[DFT (LDA)] FeCoAs (F-43m), compare: mixture: theoretical LDA band gap = 0.00 eV